Crystal	Symmetry	System	Functional	Result
Na2LaHgF8	P-1	-	r²SCAN	convex hull distance ΔE_hull 49 meV atom⁻¹; atomization energy per atom 4.03 eV per atom; ρ 5.17 g/cm³; formation energy with SOC -2.903 eV per atom
InAg₄Sr₂Ge₃	P4̄m2	-	r²SCAN	volume per atom 22 Å³ per atom
GdSeS	P2₁/c	-	r²SCAN	largest spin magnetic moment in an atom-centered sphere 6.98 μB; energy of the lowest competing magnetic order relative to the lowest altermagnetic order -0.5 meV per magnetic atom
Al₄Au₂Hf₃	C2/m	-	r²SCAN	volume-normalized absorption cross section of a small nanosphere in water (400–700 nm) 14 μm²/μm³; volume-normalized absorption cross section of a small nanosphere in water (700–1350 nm) 5.0 μm²/μm³
Ga₂Ag₃Ba	C2/m	-	r²SCAN	enthalpy of formation -0.2 eV per atom
Fe₁₀O₁₁	P1̄	-	r2SCAN+U	shear modulus 65.0 GPa; elastic modulus 172 GPa; Poisson ratio 0.32; ρ 5.57 g/cm³; bulk modulus 160 GPa; elastic anisotropy index Aᵁ 0.21
Zr₃Mn₃S₈	R3̄m	-	HSE06	calculated VBM–CBM gap 0.0 eV
thortveitite-type Cd2As2O7	C2/m	-	r²SCAN	elastic tensor component C44 51.0 GPa; elastic tensor component C55 45.1 GPa; elastic tensor component C66 30.0 GPa; elastic tensor component C15 2.6 GPa; elastic tensor component C25 22.7 GPa; elastic tensor component C35 10.6 GPa
GaZn₅Ir₆	Immm	-	r²SCAN	shortest Ir–Ga bond length 2.58 angstrom; shortest Ir–Zn bond length 2.59 angstrom
RuLaSbO₆	P312	-	r²SCAN	shortest Sb–O bond length 1.99 angstrom; shortest Ru–O bond length 2.00 angstrom; shortest La–O bond length 2.46 angstrom
GaCaSi	P6₃/mmc	-	r²SCAN	Ca-3d N(EF) per eV per Ca atom 0.54; Ga-4s N(EF) per eV per Ga atom 0.035; Ga-4p N(EF) per eV per Ga atom 0.28; Si-3p N(EF) per eV per Si atom 0.20
CaLa3Ru	Pm-3m	-	r²SCAN	interband contribution to ε2 at 3 eV 13; interband contribution to ε2 at 5 eV 3.9
C₂₂H₂₈Cl₆O₉	R3m	-	r2SCAN+rVV10	enthalpy of formation -0.3 eV per atom
ZrNa₃F₇	Cm	-	HSE06	calculated VBM–CBM gap 8.6 eV
Zn₅La₆Sb	Cmmm	-	r²SCAN	Drude plasma energy ħΩ_p 2.28 eV; Fermi velocity vF (rms) 2.53 ×10⁵ m/s; electrical resistivity times electron MFP 28.2 ×10⁻¹⁶ Ω m²; minimum unscreened plasma frequency 2.17 eV; maximum plasma energy ħω_p 2.38 eV; ρλ along the most favorable axis 23.7 ×10⁻¹⁶ Ω m²
ZnRhNiLa	R3m	-	r²SCAN	interband contribution to ε2 at 3 eV 13; interband contribution to ε2 at 5 eV 5.0
cubic Gd₂O₃	-	-	r²SCAN	average partial charge on gadolinium by Bader partitioning 2.12 e; average partial charge on oxygen by Bader partitioning -1.42 e
SnLa₂Br₈	C2/m	119Sn Mössbauer spectroscopy	r2SCAN+rVV10	Sn isomer shift δ (vs. CaSnO₃ or SnO₂) 4.24 mm/s; Sn quadrupole splitting -0.51 mm/s; main component Vzz of the EFG tensor at Sn 6.13 ×10²¹ V/m²; EFG asymmetry (Sn) 0.17
Ru₃LuB₂	P6/mmm	-	r²SCAN	elastic tensor component C11 379 GPa; elastic tensor component C12 198 GPa; elastic tensor component C13 149 GPa; elastic tensor component C33 441 GPa; elastic tensor component C44 127 GPa
Mn₂CrNb₃	P4/mmm	-	r²SCAN	electronic density of states at the Fermi level N(EF) 0.40 per eV per atom
Sn₃Lu₅	P6₃/mcm	-	r²SCAN	worst-axis ρ0λ 44.1 ×10⁻¹⁶ Ω m²
IrInCaO₆	P3̄1c	-	r²SCAN	worst-axis ρ0λ 57.0 ×10⁻¹⁶ Ω m²; current spin polarization 94 %
Li2GaAlSe4	I-4	-	r²SCAN	electron effective mass mn* (density of states) 0.34 m₀; NC (300 K) 4.9e+18 per cm³; energy of the next conduction band above the lowest one 0.35 eV; hole effective mass 0.92 m₀; mh* (DOS) 0.94 m₀; valence-band effective DOS at 300 K 2.3e+19 per cm³
Y₄SiSeS₂	P2/m	-	r²SCAN	mean Bader atomic volume of yttrium 15.7 Å3; mean Bader atomic volume of silicon 32.8 Å3; mean Bader atomic volume of selenium 31.1 Å3; mean Bader atomic volume of sulfur 28.5 Å3
La₄SbAs₂Se	P2/m	-	r2SCAN+rVV10	occupied Sb 5p band center relative to the Fermi level -2.17 eV; As 4s PDOS per atom integrated over occupied states 1.5; occupied As 4s band center relative to the Fermi level -10.45 eV; As 4p PDOS per atom integrated over occupied states 3.8; occupied As 4p band center relative to the Fermi level -2.47 eV; Se 4p PDOS per atom integrated over occupied states 4.6
C₁₅H₁₃N₃O₂	P1̄	-	r2SCAN+rVV10	bulk modulus B0 12 GPa
BiAgBr₄	P2/m	-	HSE06	calculated minimum direct energy gap 2.48 eV; calculated fundamental gap including spin–orbit effects 1.82 eV; calculated Eg^dir (with SOC) 1.86 eV
Ca5PtGa2	I4/mcm	-	r²SCAN	average partial charge on calcium by Bader partitioning 1.26 e; average partial charge on platinum by Bader partitioning -2.87 e; average partial charge on gallium by Bader partitioning -1.69 e
Ti₂PSe	R3m	-	r²SCAN	Ti 3d PDOS per atom integrated over occupied states 3.0; occupied Ti 3d band center relative to the Fermi level -2.77 eV; P 3p PDOS per atom integrated over occupied states 3.8; occupied P 3p band center relative to the Fermi level -4.48 eV; Se 4p PDOS per atom integrated over occupied states 4.6; occupied Se 4p band center relative to the Fermi level -4.90 eV
VSb₂	Fddd	-	r²SCAN	average partial charge on vanadium by Bader partitioning 0.82 e; average partial charge on antimony by Bader partitioning -0.41 e
Ga₂Pd₈Ge	Immm	-	r²SCAN	lightness (L*) 83; CIE 1976 a* coordinate 0.00; b* value 4; CIELAB chroma C* 4
GaFeIr₂	Fm3̄m	-	r²SCAN	Ir-5d N(EF) per eV per Ir atom 0.38; Fe-3d N(EF) per eV per Fe atom 1.09; Ga-4s N(EF) per eV per Ga atom 0.019; Ga-4p N(EF) per eV per Ga atom 0.10